Calculated properties

## ScMgPt in Pnma, No. 62
r²SCAN results
ε″ (interband, 0.5 eV): 78
ε″ (interband, 0.75 eV): 56
ε″ (interband, 1 eV): 40
ε″ (interband, 1.25 eV): 33
ε″ (interband, 1.5 eV): 25
ε″ (interband, 2 eV): 17

## Y6PtAs2S3 in C2/m, No. 12
r²SCAN results
ε″ (interband, 3 eV): 5.7
ε″ (interband, 5 eV): 7.6

## HfZrSi in P-62m, No. 189
r²SCAN results
ε″ (interband, 0.5 eV): 43
ε″ (interband, 0.75 eV): 26
ε″ (interband, 1 eV): 18
ε″ (interband, 1.25 eV): 21
ε″ (interband, 1.5 eV): 29
ε″ (interband, 2 eV): 30

## ZrPt7 in I4/mmm, No. 139
r²SCAN results
ε″ (interband, 3 eV): 17
ε″ (interband, 5 eV): 8.6

## CaMgAg4Al2 in R-3m
r²SCAN results
ε″ (interband, 3 eV): 10
ε″ (interband, 5 eV): 3.5

## Y2AgAu4Al3 in P-4m2
r²SCAN results
ε″ (interband, 0.5 eV): 81
ε″ (interband, 0.75 eV): 51
ε″ (interband, 1 eV): 31
ε″ (interband, 1.25 eV): 22
ε″ (interband, 1.5 eV): 19
ε″ (interband, 2 eV): 7.8

## Ba3Ag2Ge2 in C2/m
r²SCAN results
ε″ (interband, 0.5 eV): 18
ε″ (interband, 0.75 eV): 15
ε″ (interband, 1 eV): 18
ε″ (interband, 1.25 eV): 15
ε″ (interband, 1.5 eV): 13
ε″ (interband, 2 eV): 13

## Mg2ZrPd8 in C2/m, No. 12
r²SCAN results
ε″ (interband, 3 eV): 15
ε″ (interband, 5 eV): 5.7